Calculated properties

| compound | space group | system | functional | remark | result |
|---|---|---|---|---|---|
| VGaO$_{3}$ | Cmcm, no. 63 | (110) facet, 9.0 Å film | DFT (PBEsol) | not the ground state | density of states within about 0.2 eV of the Fermi energy 0.270 states/eV per atom; degree of spin polarisation around E$_{F}$ 72.95 %; maximum local spin moment 1.291 Bohr magnetons |
| Hg$_{5}$Zn$_{3}$Te$_{8}$ | P1, no. 1 | aluminum replacing zinc (site 2 of 3), 1 in 6 | PET-MAD-S 1.6 (machine-learned potential) | - | ΔE$_{sub}$ -0.11 eV |
| LiNbO2 | R3m | (11-20) surface, 10.1 Å film | DFT (PBEsol) | - | surface energy γ 2.47 J m-2 |
| Zr$_{2}$MnRh | P4/mmm, no. 123 | - | HSE06 hybrid DFT | doubtful | density of states within about 0.2 eV of the Fermi energy 0.245 states/eV per atom |